Calculated properties

α-cristobalite SiO$_2$(101) slab with 4.9 single Si–OH groups per square nanometer of surface, reaction Ta-O-H* + TiCl4 → Ta-O-TiCl3* + HCl (next cycle's ligand exchange; following O-H* + TaCl5 → O-TaCl4* + HCl and then O-TaCl4* + H2O → O-TaCl3(OH)* + HCl and then O-TaCl3(OH)* + H2O → O-TaCl2(OH)2* + HCl and then O-TaCl2(OH)2* + H2O → O-TaCl(OH)3* + HCl and then O-TaCl(OH)3* + H2O → O-Ta(OH)4* + HCl; the grafted Ta is bonded to one O and one OH of the surface), 1.63 nm² cell / transition-state theory on HSE06-D3(BJ)//r2SCAN+rVV10 (remark: r2SCAN+rVV10 missed its lab check on barriers) / log10 of the rate constant of crossing the barrier in s⁻¹ (from the adsorbed state, 100 °C) 1.2 / log10 of the rate constant of crossing the barrier in s⁻¹ (from the adsorbed state, 200 °C) 3.7 / log10 of the rate constant of crossing the barrier in s⁻¹ (from the adsorbed state, 300 °C) 5.4 / log10 of the rate constant of crossing the barrier in s⁻¹ (from the adsorbed state, 400 °C) 6.5